Calculations on Eu6Sn2NF (Fm-3m) with r2SCAN yield a magnetic moment per atom of 4.20 μB/atom.
Calculations on CuPd<sub>2</sub>Br<sub>2</sub>Cl<sub>4</sub> (P-1) with r2SCAN+rVV10 yield a magnetic moment per atom of 0.00 μB/atom.
With PBE, we obtain for La<sub>2</sub>CoVO<sub>6</sub> (P2<sub>1</sub>/c) a magnetic moment per atom of 0.20 μB/atom.
Calculations on ordered W<sub>0.75</sub>Mo<sub>0.25</sub>O<sub>2</sub> (P1) with r2SCAN yield a magnetic moment per atom of 0.00 μB/atom.
Calculations on La<sub>2</sub>Cd<sub>9</sub>Bi<sub>9</sub> (Cm) with r2SCAN yield a magnetic moment per atom of 0.00 μB/atom.
Calculations on Ba<sub>5</sub>Ga<sub>5</sub>Pb (P-6m2) with r2SCAN yield a magnetic moment per atom of 0.00 μB/atom.
With PBE, we obtain for Cs<sub>4</sub>PdSn<sub>4</sub> (C2/c) a magnetic moment per atom of 0.00 μB/atom.
With r2SCAN, we obtain for Y<sub>3</sub>Ni<sub>2</sub>PtAl<sub>3</sub> (P-62m) a magnetic moment per atom of 0.00 μB/atom.